First-principles data

| compound | symmetry | theory | heat of formation [eV per atom] |
|---|---|---|---|
| clinopyroxene CaFeGe2O6 | - | r2SCAN+U | -2.21 |
| Ca3Fe(SO4)4 | Pmm2, no. 25 | DFT (r2SCAN) | -2.12 |
| LiCu2S2 | P3m1 | DFT (r2SCAN) | -0.61 |
| Ga4BiSb3 | I-42m | DFT (PBE) | -0.12 |